First-principles data

rhombohedral intermetallic Ba7Ga10 (space group R-3m) by r2SCAN meta-GGA => B0 33 GPa
cubic magnesium indium sulfide (MgIn2S4) (space group Fd-3m) by r2SCAN meta-GGA => B0 72 GPa
YMgGaS4 (space group Imma) by r2SCAN meta-GGA => B0 77 GPa
orthorhombic intermetallic LaYNi2Al4 (space group Amm2) by r2SCAN meta-GGA => B0 87 GPa
monoclinic Nb9O21(PO4) (space group C2) by r2SCAN meta-GGA => B0 169 GPa
Ti3Rh2Cu (space group Cmmm) by r2SCAN meta-GGA => B0 185 GPa
monoclinic intermetallic AgGaAl4 (space group P2_1/m) by r2SCAN meta-GGA => B0 89 GPa
LaTiO3 (space group R-3c) by r²SCAN+U => B0 179 GPa
tetragonal YIr2Si (yttrium iridium silicide) (space group I4_1/amd) by r2SCAN meta-GGA => B0 189 GPa
L12 LaPb3 (space group Pm-3m) by r2SCAN meta-GGA => B0 52 GPa
monoclinic AgGaTeS (space group Cc) by r²SCAN+rVV10 => B0 58 GPa
W3MoTe2Se2S4 (space group P3m1) by r²SCAN+rVV10 => B0 54 GPa